Calculated properties

non-crystalline SiO<sub>2</sub> with 4.1 surface OH groups per square nanometer, reaction O-H* + Si2Cl6 → O-Si(SiCl3)Cl2* + HCl, cell footprint 1.45 nm², gas pressure set to 10 Pa by transition-state theory on ωB97M-V//r²SCAN+rVV10 (remark: not checked against measurements; one patch of a glass that a learned potential made; the slab has a lower form) -> Arrhenius activation energy for desorption of the gaseous product at 250 °C 0.25 eV, decadic logarithm of the rate constant for release of the gaseous product from the surface in s⁻¹ at 250 °C 12.8
O segregated at the Σ9 (114)[1-10] symmetric tilt grain boundary in fcc Ir, 1 solute atom per 1.25 nm² by DFT-PBEsol (remark: only its sign in r2SCAN was checked against measurements; the parted cell's thin grains changed as it relaxed) -> change in ideal work of separation per segregant atom, Rice-Wang thermodynamic model, segregant at its most favourable site on either fracture surface (negative if embrittling) -2.82 eV
atomic N adlayer on Si-terminated Mo<sub>5</sub>Si<sub>3</sub>(110), lateral cell area: 1.01 nm² by r²SCAN+rVV10//rev-vdW-DF2 (remark: not checked against measurements; the surface itself rearranges; lies above a mixture of thinner and denser layers in rev-vdW-DF2) -> mean energy of formation per adsorbate from N<sub>2</sub>(g) at 9.9 per nm² -0.59 eV, mean energy of formation per adsorbate from N<sub>2</sub>(g) at 11.9 per nm² -0.77 eV, mean energy of formation per adsorbate from N<sub>2</sub>(g) at 13.9 per nm² -0.86 eV, mean energy of formation per adsorbate from N<sub>2</sub>(g) at 16.9 per nm² -0.75 eV
interface between Si<sub>4</sub>O<sub>5</sub>N<sub>2</sub> and Si(001), Si dangling bond (backed by three Si, a centre of the Pb family) near the interface, 0.9 Å into the Si from interface 1, total charge 0, reaction: Si• + H2 → Si-H + H by DFT-r2SCAN (remark: one path at one site in one model; the released atom ends up bonded, not free; the reactants have a lower arrangement; only H's modes are counted; the same calculation in HSE06 missed its lab check) -> zero-point energy of the transition state minus that of the reactant state, with hydrogen -0.113 eV, ZPE correction to E<sub>a</sub>,fwd with D in place of H -0.080 eV, zero-point vibrational energy correction to the reverse activation barrier, ordinary hydrogen (¹H) -0.108 eV, ZPVE correction to the reverse reaction barrier with D -0.077 eV, reaction-energy shift from zero-point motion for ¹H -0.005 eV, change in reaction energy due to zero-point energy, deuterated -0.003 eV
non-crystalline MgSiO<sub>3</sub>, reaction Si-O + H2O → Si-OH + H-O of one molecule with one Si-O bond, at one 1.62 Å bond picked as typical, with the attacked Si bonded to 4 O, and the leaving O to 1 Si and 2 Mg at angles of 98° and 130° to the bond, at the transition state by r²SCAN+rVV10 (remark: a learned potential made the glass; other bonds change too; the attacked bond doesn't fully break) -> interatomic distance from the attacked Si center to the leaving-group O 1.74 Å, internuclear distance r between the attacked silicon and the oxygen of the attacking molecule 1.92 Å, d(O_molecule–H_transferred) 1.61 Å, internuclear distance r from the migrating H to the leaving-group O 0.99 Å
one Ga dopant at a first-layer Al lattice site of the Al(111) slab by BEEF-vdW on rescaled rev-vdW-DF2 geometries (remark: the same calculation in rev-vdW-DF2 missed its lab check on pure metals) -> energy change on replacing one aluminum atom with gallium drawn from gaseous GaH<sub>3</sub> less 3/2 H<sub>2</sub>, the removed atom going to solid aluminum -1.50 eV, solute segregation energy (zero at the corresponding site 4.7 Å deep, negative where this site is more stable) -0.31 eV
amorphous InGaZnO4 (cooled at 3 K/ps), Zn atom (neighbours O at 1.97, 2.00, 2.03 and 2.06 Å; nearest metal Zn at 2.78 Å), defect-free, quenched sample 4 by DFT-r2SCAN (remark: not checked against measurements; a learned potential made the glass) -> initial-state Zn 1s core-level shift (CLS) from the mean Zn binding energy in the defect-free film 0.26 eV
Hdmap adsorbed on Cu(111), Hdmap: 1-dimethylamino-2-propanol by detailed balance with unit sticking on r²SCAN+rVV10//rev-vdW-DF2 (remark: the same calculation in rev-vdW-DF2 missed its lab check on binding energies) -> base-10 logarithm of the desorption rate constant in s⁻¹ at 200 °C 6.5, base-10 logarithm of the desorption rate constant in s⁻¹ at 300 °C 8.4, base-10 logarithm of the desorption rate constant in s⁻¹ at 400 °C 9.6